GaAl3P3N (Pmm2)
functional: WC
CBM effective mass: 0.19 m0

LaInSe3 (P21/m)
functional: PBEsol
minimum optical phonon frequency ω_min at the Γ point (imaginary modes negative): 43.77 cm⁻¹

AgZnSn (F-43m)
functional: SCAN+rVV10
formation energy: 0.09 eV per atom

SrHg2Al2 (I4/mmm)
functional: MACE-MPA-0 (machine-learned potential)
elastic stiffness constant C44: 18.63 GPa
polycrystalline Poisson's ratio ν (Hill average): 0.349
longitudinal acoustic velocity (polycrystalline average): 3.193 km/s
polycrystalline transverse sound velocity: 1.536 km/s
ΘD (elastic): 177.9 K